The reaction SiH3CH3(g) → SiH2CH3* + H* (dissociative adsorption) at the two atoms of one dimer (bare Si and bare Si) on clean Si(001)-(2×1) with one subsurface C atom just below the reaction site (in-plane supercell area 2.36 nm²) was studied in r2SCAN+rVV10, where its new Si-Si bond length in the product equals 2.35 Å and its H-Si internuclear distance across the new bond in the optimized product structure equals 1.49 Å.
An O atom (bonded to 1 In and 3 Zn at 2.01 to 2.06 Å) in InGaZnO4 quenched into the amorphous state at 270 K ps⁻¹ (quenched, defect-free, sample ID 5) was studied in LAK on r2SCAN geometries (remark: such values missed their lab check; a learned potential made the glass; the sign means little, as η is near 1), where its C_Q(¹⁷O) equals -1.63 MHz.